Si–C bond-breaking reaction between H2O and the organosilicate low-k model compound SiF₃-CH₃ in the aqueous phase, associative pathway in pure water, 4 extra explicit H2O by ωB97M-V/SMD//B3LYP-D4 (remark: this method missed its lab check) → relative Gibbs energy of the pre-reactive complex (25 °C, separated reactants as zero) 28.2 kJ mol⁻¹, Gibbs free energy of the first transition state (Si-O bond formation) relative to the separated reactants at 25 °C 41.2 kJ mol⁻¹, relative free energy ΔG of the adduct IM1 at 25 °C (separated reactants taken as zero) 32.0 kJ mol⁻¹, free energy of the hydrogen-transfer transition state TS2 with respect to the isolated reactants at 25 °C 36.7 kJ mol⁻¹, relative Gibbs energy of the adduct INT2 (25 °C, separated reactants as zero) 35.7 kJ mol⁻¹, Gibbs energy of the third transition state relative to the separated reactants (Si-C breaks and H transfer, 25 °C) 152.1 kJ/mol
bare (111) face of copper, reaction Ru(tmm)(CO)3 → Ru(tmm)(CO)2* + CO* (Ru(tmm)(CO)3 = tricarbonyl(trimethylenemethane)ruthenium) at a full inhibitor layer of 2,2,6,6-tetramethyl-3,5-heptanedione (enol) (bound by Hthd → C11H19O2* + ½ H2; 1.3 per nm²), 1.48 nm² surface unit cell by r2SCAN+rVV10 (remark: the inhibitors move aside, over an unknown barrier) → d_TS(Ru–C), reacting atoms 2.65 angstrom, d_TS(C–Cu), reacting atoms 1.86 angstrom
substrate-free GeO₂ film (tetragonal rutile, P42/mnm) with (101) orientation and 5 layers of cations, uncovered surfaces by one-shot HSE06 on r2SCAN+rVV10 orbitals and geometries (remark: not checked against measurements) → surface energy σ (mean of both faces) 1.6 J/m2, E − E_bulk(rutile, P42/mnm) 467.0 meV per cation
perovskite SrTiO3, (111) film at +1% biaxial strain, space group Cc, pseudocubic axes a ≤ b ≤ c by r2SCAN+rVV10 (remark: not checked against measurements; from finite fields, so perhaps 2-3% low) → a-axis high-frequency permittivity ε_∞ 5.42, bb component of the electronic dielectric tensor 5.46, high-frequency relative permittivity parallel to the c axis 5.42
native oxide of tungsten, modeled as amorphous WO₃ with 4.1 OH per nm², reaction Ru(tmm)(CO)3 → Ru(tmm)(CO)2* + CO (Ru(tmm)(CO)3 = tricarbonyl(trimethylenemethane)ruthenium) at a full inhibitor layer of butylphosphonic acid (bound by BuPO3H2 + OH* → PC4H10O3* + H2O; 1.4 per nm²), 1.46 nm² supercell, gas pressure 10 Pa by transition-state theory on optB88-vdW//r2SCAN+rVV10 (remark: not checked against measurements; an unconfirmed saddle; one patch of a glass that a learned potential made; with estimated vibrations) → lg(r_net / s⁻¹) per site, competing pathways excluded, T = 150 °C -9.6, lg(r_net / s⁻¹) per site, competing pathways excluded, T = 250 °C -7.9, lg(r_net / s⁻¹) per site, competing pathways excluded, T = 350 °C -6.7
bond-cleaving attack of HF, accompanied by AcOH, on the Si–N bond of the Si3N4 cluster model Si(NHSiH₃)₂F-NHSiH₃ in water, associative route in 1 M pre-associated etchant with 3 extra explicit solvent waters by ωB97M-V/SMD//B3LYP-D4 (remark: this method missed its lab check; the change with temperature is unreliable; ωB97M-V's Si-N barriers are far below those from measured etch rates) → free energy of activation ΔG_act (80 °C, max. rise from reactants or any prior minimum) 57.3 kJ mol⁻¹, log10(k_Eyring/s⁻¹) per bond at 80 °C with 1 mol/L pre-associated etchant 4.4
adatom on Ir(111), reaction Ir(hfac)* + Hhfac(g) → Ir(hfac)2* + 0.5 H2(g) at the added Ir atom (originally bonded to 3 Ir), surface unit cell of 1.59 nm² by r2SCAN+rVV10 (remark: not checked against measurements) → reaction energy of the ligand's uptake -2.28 eV
polar Pca2₁ HfO₂ containing Mg on 3.12% of cation sites together with compensating O-site vacancies on 1.56% of O sites, film orientation (111), +2% biaxial strain, Hf₃₁MgO₆₃ simulation cell, one quasi-random structure by DFT (LDA) (remark: not checked against measurements) → unit-cell edge length a 5.220 angstrom, unit-cell parameter b 5.020 angstrom, unit-cell parameter c 5.036 angstrom
non-crystalline HfO₂ with 6.7 surface OH groups per square nanometer, reaction O-H* + Ru(EtCp)2 → O-Ru(EtCp)* + EtCpH (Ru(EtCp)2 = bis(ethylcyclopentadienyl)ruthenium) at a full inhibitor layer of bis(dimethylamino)dimethylsilane (bound by SiMe2(NMe2)2 + H* → SiC4H12N* + C2H7N; 1.7 per nm²), 1.19 nm² supercell, gas pressure 10 Pa by transition-state theory on HSE06-D3(BJ)//r2SCAN+rVV10 (remark: not checked against measurements; a surface atom is drawn up, over an unknown barrier; an unconfirmed saddle; one patch of a glass that a learned potential made; with estimated vibrations) → k_B T² d ln k/dT for the reaction from the adsorbed state at 250 °C 4.02 eV, log10 of the rate constant from the adsorbed state in s⁻¹ at 250 °C -26.3, log10 of the rate constant of the reverse reaction in s⁻¹ at 250 °C 8.3, log10 of the reactive sticking coefficient at 250 °C -37.0
gaseous GeH(NMe2), name: (dimethylamido)hydridogermanium by binary-encounter-Bethe (BEB) theory on Hartree-Fock orbitals with an ωB97M-V threshold (remark: not checked against measurements) → electron-impact total ionization cross section (TICS) at 70 eV 11.8 Å², electron-impact total ionization cross section (TICS) at 100 eV 11.2 Å², electron-impact total ionization cross section (TICS) at 200 eV 8.67 Å², electron-impact total ionization cross section (TICS) at 500 eV 4.98 Å², electron-impact total ionization cross section (TICS) at 1000 eV 2.99 Å²
isolated Y atom on defective free-standing ML 1H-NbS₂ (one V_S, upper S sublayer), transition-state structure for through-plane migration across the sheet by rev-vdW-DF2 → deformation energy, E_def, of the 2D sheet 4.87 eV
sapphire (aluminum oxide), carbon–nitrogen complex (CO–NO), charge +2, spin 1/2, about C1 symmetry, nucleus: Al with 4 O at 1.78 to 2.06 Å, 1 N at 1.97 Å and 1 C at 2.14 Å, 2.14 Å from the atom with the most spin by PBEsol on HSE06 geometries → e²qQ/h of ²⁷Al -7.09 MHz, integrated spin magnetization in the atom's Voronoi volume 0.040 electrons
an O vacancy with added N near the interface of amorphous Al2O3 on amorphous InGaZn4O7, 6.4 Å into the amorphous InGaZn4O7 from interface 1 by HISS (remark: one site in one model; not checked against measurements) → binding energy of N relative to a free N atom (positive if bound), charge state 0 before and after binding 3.25 eV, binding energy with respect to atomic N (positive = exothermic binding) at E_F = E_C of amorphous InGaZn₄O₇ 5.24 eV
the aqueous cleavage of the Si-Si bond of SiH3-SiH3 (a cluster model of silicon) by HF2⁻, 3 further explicit waters, etchant at 1 mol/L, associative path by ωB97M-V/C-PCM//B3LYP-D4 (remark: this method missed its lab check) → free energy of activation ΔG_act (25 °C, max. rise from reactants or any prior minimum) 93.4 kJ mol⁻¹, common logarithm of the transition-state theory (TST) rate per bond per second in 1 molar etchant at 25 °C -3.6
reduced-density amorphous InGaZnO₄ (ρ = 5.24 g cm⁻³), O atom (bonded to 1 Ga and 3 Zn; 3.85 Å from the defect) at interstitial H (charge +1; as a hydroxyl; nearest metals Zn at 2.6 Å, In at 2.6 Å, In at 2.7 Å, Zn at 2.9 Å and Zn at 3.1 Å) by DFT (r2SCAN) (remark: not checked against measurements; a learned potential made the glass; without the cell's charged background, about 0.2 eV higher per unit of positive charge; with the core hole its sign may differ) → initial-state contribution to the O 1s binding energy shift from the average over O atoms in the defect-free film 0.45 eV, initial-state oxygen 1s core-electron binding energy minus that of the same atom without the defect 0.18 eV
HfSi (hafnium monosilicide) in Pnma, Hf-rich by 0.2 at.% by r2SCAN + transition-state theory with r2SCAN vibrations (remark: this method missed its lab check on diffusion in compounds; a lower path may exist) → Arrhenius activation energy of the c-axis mass-transport diffusion coefficient of Hf (not the tracer coefficient) at 300 °C 3.53 eV, base-10 logarithm of the net-transport diffusion coefficient of hafnium along [001], as distinct from its tracer value, in cm²/s at 100 °C -51.7, base-10 logarithm of the net-transport diffusion coefficient of hafnium along [001], as distinct from its tracer value, in cm²/s at 300 °C -34.9, base-10 logarithm of the net-transport diffusion coefficient of hafnium along [001], as distinct from its tracer value, in cm²/s at 400 °C -30.3, Arrhenius pre-exponential term for net Hf transport diffusivity along [001], not tracer diffusivity 0.0002 cm²/s, activation volume of the non-tracer, net-transport diffusivity of Hf in the [001] direction 0.64 atomic volumes
dissociation of adsorbed Al(CH₃O)(CH₃) into adsorbed Al(CH₃) and CH₃O on the Al-terminated Al₃Ta(110) surface by rev-vdW-DF2 → Al-O bond length in the transition state (breaking bond) 2.58 angstrom, rigid-slab imaginary frequency at the first-order saddle point, given as a positive number 94 cm^-1, q_Bader(ads) at the TS -0.71 e, ZPVE correction to the forward barrier height -0.02 eV
polar Pca2₁ Hf₀.₅Zr₀.₅O₂ containing Ca on 6.25% of cation sites together with compensating O-site vacancies on 3.12% of O sites, film orientation (111), -2% biaxial strain, Hf₁₅Zr₁₅Ca₂O₆₂ simulation cell, one quasi-random structure by r2SCAN+rVV10 → volumetric mass density 8.018 g cm⁻³, effective frequency of the polar phonons 307 cm^-1
gaseous GaMe2(iPr-amd), iPr-amd: N,N'-diisopropylacetamidinato by PBE0-D3(BJ) → dipole moment μ 2.87 D, highest occupied molecular orbital eigenvalue, ε_HOMO -5.93 eV, calculated frontier orbital energy gap 5.59 eV, zero-point energy (ZPE) 829.5 kJ mol⁻¹, S°(298 K) 591 J/(mol K), harmonic wavenumber of the most intense infrared absorption 1590 cm^-1
Br atom loss from gaseous GeCl₂Br₂ to form GeCl₂Br by r2SCAN-D4//ωB97X-D3(BJ) (remark: not checked against measurements) → bond dissociation energy at 0 K 3.08 eV
L12 scandium trialuminide, beryllium substituting for aluminum (BeAl) by DFT (r2SCAN) (remark: not checked against measurements) → relaxation volume -5.4 Å^3, min. slope of formation energy vs. (001) in-plane biaxial tensile strain across orientational variants of the defect 49 meV/%, largest (most positive or least negative) strain derivative of the formation energy among defect orientations, (001) biaxial tension 52 meV/%, strain derivative of the defect formation energy under uniaxial tension along [100] 21 meV/%
an interstitial O2 molecule in amorphous In-Ga oxide (In:Ga = 2:1), at a site beside a void where it rests at charge 0 as a triplet O2 molecule, with O bonded to no metal, and O bonded to no metal, Fermi level at the conduction band minimum, against O2 gas by hybrid DFT (HSE06) (remark: a learned potential made the glass; not checked against measurements, and a related check on crystals missed; without dispersion; one site in one model) → formation energy of the defect in the 0 charge state 1.24 eV, formation energy of the defect in the -1 charge state 1.16 eV
6-cation-layer CeO₂(100) slab (fluorite, Fm-3m) in vacuum, after adsorption of 4 H₂O per 29 Å² on each of the two surfaces by r2SCAN on r2SCAN+rVV10 geometries (remark: the same calculation in r2SCAN+rVV10 missed its lab check) → surface energy σ (mean of both faces, relative to the crystal and free H2O at 0 K) -0.7 J/m2, energy of adsorption on the initially bare film, per H₂O (negative when energetically favoured) -1.110 eV
amorphous Si₃N₄ bearing 4.3 fluorine atoms and 4.3 NH groups per square nanometer, reaction N-H* + Ru(tmm)(CO)3 → N-Ru(CO)3(tmm·H)* (Ru(tmm)(CO)3 = tricarbonyl(trimethylenemethane)ruthenium), 1.16 nm² surface unit cell by ωB97M-V//r2SCAN+rVV10 (remark: not checked against measurements; its edge-sharing tetrahedra may be unusually reactive; one patch of a glass that a learned potential made; the slab has a lower form) → reaction energy from the separated reactants to the adsorbed products -0.49 eV
wurtzite GaN in P63mc, Rh on Ga's site, charge +2 by DFT (r2SCAN) → off-centre shift of rhodium relative to the lattice site 0.05 angstrom
Li₂CuSn in F4̄3m, r2SCAN-relaxed structure by hybrid DFT (HSE06) → ρ₀λ figure of merit in the constant-mean-free-path approximation 11.1 ×10⁻¹⁶ Ω m²
cyclo[CH2CH2CH2CH2CH2] adsorbed on Si-terminated CoSi2(111) by r2SCAN+rVV10//rev-vdW-DF2 (remark: the same calculation in rev-vdW-DF2 missed its lab check on binding energies) → harmonic Gibbs free energy of adsorption at 10 Pa and 200 °C 0.74 eV, harmonic Gibbs free energy of adsorption at 10 Pa and 300 °C 0.97 eV, harmonic Gibbs free energy of adsorption at 10 Pa and 400 °C 1.19 eV
gas-phase dissociative electron attachment e⁻ + Zr(OiPr)2 → Zr(OiPr)⁻ + OiPr by PBE0-D3(BJ)//ωB97X-D3(BJ) (remark: not checked against measurements; a ground state's spin is unsure) → 0 K thermochemical threshold energy 4.45 eV
pair of neutral Fe and Tl atoms in vacuum, lowest-lying state found, measured from the free-atom dissociation limit by scalar-relativistic MP2 (remark: not checked against measurements; lacks spin-orbit coupling, which matters here; less sure, as one determinant describes the pair poorly) → interaction energy at a separation of 1.4 Å 35.29 eV, interaction energy at a separation of 1.5 Å 23.53 eV, interaction energy at a separation of 1.6 Å 15.33 eV, interaction energy at a separation of 1.8 Å 5.960 eV
the gas-phase protolysis WO2Cl2 + N2H4 → WO2(NH2NH)Cl + HCl by PBE0-D3(BJ)//ωB97X-D3(BJ) (remark: the same calculation in ωB97M-V missed its lab check on activation energies; the saddle lies below the separated products) → singlet TS enthalpy relative to isolated reactants (T = 298 K) 4.0 kJ mol⁻¹
the reaction HCHO* → CH2* + O* on Ru(10-11) by r2SCAN+rVV10//rev-vdW-DF2 (remark: the same calculation in rev-vdW-DF2 missed its lab check) → E_a from the adsorbed reactant 0.70 eV, E_TS relative to the gas-phase reactant -1.54 eV
nonpolar o-phase (Pbcn) ZrO₂ (111) film with 2 layers of metal ions and vacuum on both sides, hkl relative to a 5.0 Å × 5.6 Å × 5.2 Å cell, unpassivated by r2SCAN+rVV10 (remark: not checked against measurements; the Pbcn crystal isn't quite a minimum; it may have no barrier to the lower form; only metastable) → average bond length d_avg of surface O coordinated to 2 metal atoms 1.99 angstrom, mean Bader charge of 2-coordinate oxygen at the surface -1.27 e, average bond length d_avg of surface O coordinated to 3 metal atoms 2.14 angstrom, mean Bader charge of 3-coordinate oxygen at the surface -1.35 e